{"formula": "Fm3̄m VN(100)/Pn3̄m SiC₂N₄(100)", "xc": "r2SCAN+rVV10 with HSE06 band edges", "remark": "this method failed a lab check: a barrier's change between two metals on one substrate", "electron barrier [eV]": 2.79, "hole barrier [eV]": 2.77}
{"formula": "β-Ga₂O₃/β-In₀.₂₅Al₀.₇₅GaO₃, coherently strained to (010)-oriented β-Al₁.₂₅Ga₀.₇₅O₃", "xc": "a dielectric-dependent hybrid + SOC", "electron barrier from the first layer into the second [eV]": 0.514, "computed first layer's gap [eV]": 5.26, "computed second layer's gap [eV]": 5.68}
{"formula": "I4₁/amd Sn(110) with a Fm3̄m NdSe(100) overlayer", "xc": "r2SCAN+rVV10", "work of separation [J/m²]": 1.23, "shortest distance across [Å]": 3.18, "contact potential [eV]": -1.89}
{"formula": "PtSe₂ monolayer contacted by NbSe₂", "xc": "r2SCAN+rVV10", "unrelaxed work of separation [J/m²]": 0.303, "spacing [Å]": 3.27, "work function of the contact [eV]": 5.77, "change of vacuum level on adding the sheet [eV]": -0.334}
{"formula": "P21/c La2SiO5(100) on P4/mbm RbAlF4(001)", "xc": "r2SCAN+rVV10", "work of separation [J/m²]": 0.459, "shortest distance across [Å]": 2.95, "interface dipole [eV]": 1.13}
{"formula": "SrZrO3/K0.5Na0.5Ta0.5Nb0.5O3 on LaScO3(001)", "xc": "a dielectric-dependent hybrid + SOC", "remark": "this method failed a lab check: barrier for electrons", "electron barrier from the first layer into the second [eV]": -2.08}
{"formula": "Fm-3m VH2(111) on Ima2 Ca2Al2O5(110), fit 2", "xc": "r2SCAN+rVV10 with HSE06 band edges", "remark": "this method failed a lab check: a barrier's change between two metals on one substrate", "electron barrier [eV]": 3.63, "hole barrier [eV]": 1.66}
{"formula": "P2₁2₁2₁ Ag₂SiO₃(001) with a Fm3̄m Ag(110) overlayer", "xc": "r2SCAN+rVV10", "remark": "this method failed a lab check: work of separation", "work of separation [J/m²]": 1.77}